Simulation summary

Si-O bond breaking by HF(aq) in SiO2 modeled as a SiF3-OSi(OH)3 cluster, 1 further explicit water, etchant at 1 mol/L, associative path by ωB97M-V/SMD//B3LYP-D4 (remark: this method missed its lab check) → electronic energy of the reactant complex relative to the isolated reactants -27.9 kJ mol⁻¹, electronic energy of the first transition structure (Si–F formation accompanied by H transfer) measured from the reactants at infinite separation -15.0 kJ mol⁻¹, electronic energy change from the separated reactants to the first intermediate (adduct) -38.5 kJ mol⁻¹, Eel(TS2, H transfer) − Eel(separated reactants) -21.6 kJ mol⁻¹, electronic energy of the product complex relative to the isolated reactants -26.8 kJ mol⁻¹
amorphous indium gallium oxide with an atomic In:Ga ratio of 2:1, O atom (bonded to 2 In and 1 Ga; to 3 In and 1 Ga without the defect; 2.71 Å from the defect) at an O vacancy holding one H (charge +1; as H on metal; the missing O was bonded to 2 In and 1 Ga; nearest metals In at 1.9 Å, Ga at 2.0 Å, In at 2.5 Å, In at 3.4 Å and In at 3.4 Å) by HSE06 on r²SCAN geometries (remark: such values missed their lab check; a learned potential made the glass) → ¹⁷O quadrupole coupling constant (C_Q) 5.49 MHz
aqueous cleavage of the Ga-O bond of Ga(OH)2(H2O)-OSn(OH)3 (a cluster model of an oxide of In, Ga, Zn or Sn, such as IGZO or ITO) by HF2⁻, 3 further explicit waters, etchant at 1 mol/L, a path on which the metal first binds the new group by ωB97M-V/SMD//B3LYP-D4 (remark: this method missed its lab check; the change with temperature is unreliable; the metal has fewer neighbors than in many solids, so may react far more easily than its film; the metal may hold too few waters; ωB97M-V's barriers on metals are below measured ones; forms with a further bridge, which can be much lower, were left out) → effective activation Gibbs energy at 80 °C (maximum rise above the lowest preceding minimum, reactants included) 36.6 kJ mol⁻¹, log10 of the Eyring rate constant per bond (s⁻¹) at 80 °C and 1 M etchant 7.4
bare Cu(111), N atom (bonded to 3 C and Al) of intact adsorbed AlH3(NEtMe2), coverage 1.14 per nm² by r²SCAN+rVV10 (remark: at best metastable, as a reacted form is lower) → shortest N–C bond 1.48 Å, N-C bond length (max) 1.49 Å, bond length d(N-Al) 2.07 Å, Δz above the uppermost heavy atom of the adsorbate-free surface 3.6 Å
the reaction Ru(dmbd)(CO)3* → Ru(CO)3* + dmbd* on Al-terminated RuAl(100) precovered with 14.9 Al per nm², 1.61 nm² cell, dmbd: 2,3-dimethylbutadiene by harmonic transition-state theory on rev-vdW-DF2 (remark: this method missed its lab check on clean surfaces' barriers; the barrier may be far too high, as the path may not begin at the reactant's lowest pose; the layer is metastable; only an estimate, as no saddle converged; may be too fast, as any rise to the separated fragments isn't counted; further bonds break past the saddle) → log10 of the fraction of gas-phase collisions with the surface that lead to reaction at 300 °C -0.4
the aqueous cleavage of the Si-Ge bond of SiH(GeH3)F-GeH3 (a cluster model of SiGe) by HF, 3 further explicit waters, etchant at 1 mol/L, associative path by ωB97M-V/SMD//B3LYP-D4 (remark: this method missed its lab check; in ωB97M-V/SMD it lies below a neighboring minimum, so is no barrier from that side) → activation free energy ΔG‡ from the isolated reactants to TS1 at 25 °C (H transfer with formation of the Si-F bond) 28.0 kJ mol⁻¹, ΔG(TS3, H transfer) vs. separated reactants at 25 °C 49.8 kJ mol⁻¹
amorphous InGaZnO4 surface carrying 6.9 × 10¹⁴ OH/cm², band of the symmetric Ga-C stretch of CH3 bonded to Ga (one mode per cell) at the reacting site before the step O-GaMe2* + H2O → O-GaMe(OH)* + CH4 (earlier: GaMe3 binds at O-H and loses Me as CH4), 1.2 nm² cell by PBEsol (remark: not checked against measurements; one small patch, and a learned potential made the glass; noisy force constants) → infrared intensity I⊥ (per cell, field perpendicular to the surface plane) 18 km/mol
hydroxylated β-Ga2O3(010) with a terminal-OH coverage of 5.8 per nm² and a bridging-OH coverage of 5.8 per nm², reaction O-H* + O-Sn(NMe2)3* → (O)2Sn(NMe2)2* + HNMe2 (later ligand exchange; following O-H* + Sn(NMe2)4 → O-Sn(NMe2)3* + HNMe2; the grafted Sn is bonded to one O and one OH of the surface), 1.37 nm² cell by r²SCAN+rVV10 (remark: this method missed its lab check on barriers; a higher saddle may lie on the way; the path ends above the lowest product, and the step's own rise may be far lower) → effective energy barrier including the desorption step (largest climb from any state to any later state) 1.66 eV
gallium vacancy near the interface of an Al2O3 layer on the Ga-terminated GaAs(001) surface, 0.1 Å into the GaAs from interface 1, the upper cation-terminated (001) face of GaAs against Al2O3, at a site bonded to 2 As + 3 O, Fermi level at the VBM of GaAs, against α-Ga by HISS (remark: one site in one model; includes a wider rearrangement of the stack; not converged with the cell's size; a hybrid's energy for a metal is a doubtful reference; not checked against measurements) → formation energy of the defect with charge q = 0 3.15 eV, formation energy of the defect with charge q = -2 4.36 eV, formation energy of the defect with charge q = -3 5.07 eV
(Zn, Sb) co-doped anatase TiO2 (4 Zn_Ti + 8 Sb_Ti in 12 f.u.), lowest arrangement found, stress-free, space group Cm, the ideal anatase cell's axes a ≤ b by PBEsol (remark: not checked against measurements; includes local shifts around the defects) → P_ionic from formal oxidation states 2.1 μC/cm2
bare, unpassivated (110) GaAs, Si atom (in Cl5Si2; bonded to 2 Cl and Si, and to As of the surface) of reacted Si2Cl6 (split into Cl5Si2 (on As) and Cl (on Ga)), coverage 0.74 per nm² by HSE06 ΔSCF on r²SCAN+rVV10 geometries (remark: not checked against measurements; other products may be lower) → Si 2p3/2 core-level shift with respect to Si bound to 3 Cl and another Si in gaseous Si2Cl6 -2.19 eV
IrSi [Pnma], interstitial Ar, under 1 bar of Ar, if no compound forms by RPBE on rescaled r²SCAN geometries (remark: not checked against measurements; the small cell strains the interstitial, raising its energy) → log10 of the equilibrium concentration of dissolved Ar in atoms per host atom at 100 °C -116.1, log10 of the equilibrium concentration of dissolved Ar in atoms per host atom at 400 °C -67.5, log10 of the equilibrium concentration of dissolved Ar in atoms per host atom at 800 °C -44.9
ZnTe [F-43m], Pd on Zn's site by r²SCAN+rVV10 → Bader charge of the Pd atom in charge state -1 -0.17 e, Bader charge of the Pd atom in charge state -2 -0.35 e
clean palladium (111) surface, ordered monolayer of the carboxylic acid C11H5F17O2 (R-COOH → RCOO* + ½ H2, R = 1H,1H,2H,2H-perfluorodecyl), 2.54 molecules per nm², 1 per cell by BEEF-vdW on rev-vdW-DF2 geometries (remark: this kind of calculation missed its lab check; r2SCAN+rVV10's magnetism here may be an artefact; such changes were mostly too negative; without spin, though the layer may be magnetic) → ΔWF upon coating -0.27 eV
Ni2Si [Pnma], Bi diffusing by the vacancy mechanism, starting from Bi on Ni's site and a vacancy of Ni, whose lowest pair has Bi moved to Si's site, axes b < a < c by r²SCAN (remark: not checked against measurements; the host rearranges differently round the pair and the lone vacancy) → Eb(solute–vacancy), with Eb > 0 for attraction 1.48 eV
protolytic elimination of HCl from PtCl2(CO)2 + HBr to form PtBrCl(CO)2 in the gas phase by transition-state theory with Eckart tunneling on PW6B95-D3(BJ)//ωB97X-D3(BJ) (remark: the same calculation in ωB97M-V missed its lab check on rates) → common logarithm of the high-pressure limiting rate coefficient in cm³ molecule⁻¹ s⁻¹ at 100 °C -21.4, common logarithm of the high-pressure limiting rate coefficient in cm³ molecule⁻¹ s⁻¹ at 200 °C -19.7, common logarithm of the high-pressure limiting rate coefficient in cm³ molecule⁻¹ s⁻¹ at 300 °C -18.5, common logarithm of the high-pressure limiting rate coefficient in cm³ molecule⁻¹ s⁻¹ at 400 °C -17.7
wurtzite GaN, Mo_i center, charge +2, spin 1, about Cs symmetry, nucleus: Ga with 4 N at 1.93 to 1.96 Å, 3.88 Å from the atom with the most spin by HSE06 (remark: the isotropic part lacks core polarization) → Fermi contact term for ⁶⁹Ga 29.9 MHz, ⁶⁹Ga anisotropic hyperfine parameter b (A∥ = a + 2b) 2.18 MHz
MgCl2(10-14), reaction Mg* + 2 Cl* + 2 Htfac(g) → Mg vacancy + Mg(tfac)2(g) + 2 HCl(g) (tfac = trifluoroacetylacetonate) at a top Mg atom (originally bonded to 5 Cl), 1.56 nm² cell by ωB97M-V//r²SCAN+rVV10 (remark: r2SCAN+rVV10 missed its lab check on which materials etch) → energy change of the overall reaction per etched atom 2.06 eV
O-vacancy defect near the interface of an amorphous Al2O3 film on amorphous SiO2, 0.9 Å into the amorphous SiO2 from interface 1, total charge 0, reaction: Si-Si + a free H atom → Si• + H-Si, or a bridge of H by r²SCAN (remark: one path at one site in one model; the start is hardly a minimum; the reactants have a lower arrangement; only H's modes are counted; not checked against measurements) → ZPE correction to the forward barrier (H) 0.000 eV, ΔE_ZPE‡ (forward, D) 0.000 eV, zero-point contribution to the barrier of the back reaction with hydrogen -0.190 eV, zero-point contribution to the barrier of the back reaction with deuterium -0.134 eV, ZPE(final state) − ZPE(initial state), H isotope 0.190 eV, ΔE_ZPE (reaction, D) 0.135 eV
baddeleyite (ZrO2), Al_Zr–Ga_Zr complex, charge -1, spin 1/2, about C1 symmetry, nucleus: Ga with 4 O at 1.91 to 1.93 Å, part of the defect, 2.69 Å from the atom with the most spin by DD-PBE0 on HSE06 geometries (remark: this charge is never the stable one; the isotropic part lacks core polarization) → Fermi contact term for ⁶⁹Ga -31.5 MHz, ⁶⁹Ga anisotropic hyperfine parameter b (A∥ = a + 2b) -0.50 MHz
low-cristobalite SiO2(101) carrying 4.9 single (Q³) SiOH groups per 100 Å², reaction O-Ta(NtBu)(NMe2)2* + H2O → O-Ta(NtBu)(NMe2)(OH)* + HNMe2 (co-reactant's ligand exchange; following O-H* + Ta(NtBu)(NMe2)3 → O-Ta(NtBu)(NMe2)2* + HNMe2; the grafted Ta is bonded to one O of the surface), 1.63 nm² cell by HSE06-D3(BJ)//r²SCAN+rVV10 → computed E_LUMO − E_HOMO of the thin slab before the step (surface states counted) 5.11 eV, energy of the slab's highest occupied state with respect to vacuum prior to reaction -5.97 eV, pre-reaction slab LUMO (vs. vacuum) -0.86 eV, computed E_LUMO − E_HOMO of the thin slab after the step (surface states counted, any volatile product removed) 5.31 eV, energy of the slab's highest occupied state with respect to vacuum after reaction and desorption of any gaseous byproduct -6.37 eV, slab LUMO energy relative to vacuum after the reaction step (any gaseous product removed) -1.05 eV
amorphous 2:1:3 indium-gallium-zinc oxide, O atom (bonded to 1 In, 1 Ga and 2 Zn at 1.85 to 2.30 Å), defect-free, quenched sample 7 by LAK on r²SCAN geometries (remark: such values missed their lab check; a learned potential made the glass) → ¹⁷O quadrupole coupling constant (C_Q) 1.75 MHz
O vacancy near the interface between amorphous Al2O3 and monolayer MoS2, Al2O3 on top, 5.3 Å into the amorphous Al2O3 from interface 2, at a site bonded to 3 Al, Fermi level at the VBM of monolayer MoS2, against O2 molecules by HISS (remark: one site in one model; not checked against measurements) → formation energy of the defect with charge q = +1 4.57 eV, formation energy of the defect with charge q = 0 6.97 eV
2H polytype of MoS2 (P63/mmc) with titanium replacing 12.5% of the molybdenum (2.3×10²¹ dopant atoms per cm³), bulk layered crystal, periodic array of neutral dopants, at the undoped r2SCAN+rVV10 lattice, no spin-orbit coupling by r²SCAN on r²SCAN+rVV10 geometries (remark: not checked against measurements) → Ev(doped) − Ev(undoped) for the lowest sublevel of the split edge -0.628 eV, spectral weight carried by the lowest component of the split valence band maximum 19 %, change in energy with doping of the next-to-lowest level arising from valence band edge splitting 0.433 eV, Bloch spectral weight of the second level of the split VBM in order of increasing energy 79 %
Al(C2H5)2Cl adsorbed on Al/Ni-terminated NiAl(110) by r²SCAN+rVV10//rev-vdW-DF2 (remark: the same calculation in rev-vdW-DF2 missed its lab check on binding energies) → Gibbs free energy change on adsorption (harmonic) at 200 °C and 10 Pa -0.15 eV, Gibbs free energy change on adsorption (harmonic) at 300 °C and 10 Pa 0.12 eV, Gibbs free energy change on adsorption (harmonic) at 400 °C and 10 Pa 0.38 eV
dissociation of adsorbed SiCl4 into adsorbed SiCl3 and Cl on I-covered, Si-terminated tetragonal MoSi2(112) (5.6 I nm⁻²), 1.24 nm² cell by harmonic transition-state theory on r²SCAN+rVV10//rev-vdW-DF2 (remark: the same calculation in rev-vdW-DF2 missed its lab check on clean surfaces' barriers; the surface itself rearranges; the barrier may be too high, as the path starts above the reactants' lowest state; the layer rearranges into a higher form than its reference, and a lower one may exist; the search may have missed a lower arrangement of the layer; may be too fast, as any rise to the separated fragments isn't counted) → base-10 logarithm of the forward reaction rate constant in s⁻¹ at 200 °C -13.9, base-10 logarithm of the forward reaction rate constant in s⁻¹ at 300 °C -9.4, base-10 logarithm of the forward reaction rate constant in s⁻¹ at 400 °C -6.2
TaP [I41md], suspended (001)-oriented film, 0.57 nm in thickness,, 4 atomic layers, unlike faces with the top one Ta-terminated, with 9 Cl atoms/nm² adsorbed in an ordered layer on the top face by r²SCAN (remark: not checked against measurements; for the clean film: magnetic here, unlike the bulk, perhaps spuriously) → chlorine adsorption energy ΔE_ads per adatom (referenced to ½ Cl2, negative if favorable, without zero-point correction) -3.63 eV
Ru(0001), with a full layer of H in fcc hollows, Hf atom (in C12H33HfN4, which has no bond to the surface; bonded to 4 N) of reacted Hf(NEtMe)4 (turned into C12H33HfN4 (with H from the slab, with no bond to the surface)), coverage 0.63 per nm² by r²SCAN on r²SCAN+rVV10 geometries (remark: other products may be lower; a charge-transfer final state, so the main line may lie higher) → atoms-in-molecules (AIM) charge on Hf with the core vacancy present and its charge counted 2.13 e, extra electrons in the adsorbate's Bader volumes with the core hole relative to the ground state (overestimate of charge transfer) 0.71
trigonal YOF, As_O center by HSE06 → dNN(As–O) at q = +7 1.73 Å, displacement of As from the lattice site in charge state +7 2.55 Å, dNN(As–O) at q = +5 1.77 Å, displacement of As from the lattice site in charge state +5 2.48 Å, dNN(As–O) at q = +3 1.85 Å, displacement of As from the lattice site in charge state +3 2.75 Å
OsSi [Pm-3m], suspended (100)-oriented film, 1.91 nm in thickness,, 13 atomic layers, both faces Si-terminated by r²SCAN (remark: not checked against measurements; magnetic here, unlike the bulk, perhaps spuriously) → excess energy with respect to bulk at 0 K with diamond-cubic silicon as the reference for surplus atoms 0.191 eV atom⁻¹, nominal-area surface energy γ (0 K, excess atoms at the chemical potential of bulk Si in the diamond structure) 2.30 J/m2
BN [F-43m], primary B recoil, bonded to 4 N, 184-atom cell at 0 K, kicked along [0.27 -0.77 1], 48° from pointing at a bonded neighbour, on a line that passes 0.6 Å from the B atom 2.5 Å ahead, one trajectory after a recoil of 117 eV by PBEsol on r²SCAN geometries (remark: not checked against measurements) → E_stored (relaxed defect configuration) 15.44 eV
InSb (F-43m) with Ca replacing 3.12% of the In atoms (4.5×10²⁰ cm⁻³), periodic array of neutral dopants, at the undoped r2SCAN+rVV10 lattice, no spin-orbit coupling by r²SCAN (remark: not checked against measurements) → hole Fermi energy Ev − EF of the undoped host at equal hole density in the rigid-band approximation 0.200 eV, density of states at EF with the host bands unperturbed and EF shifted to give the same hole concentration 3.6e+21 per eV per cm³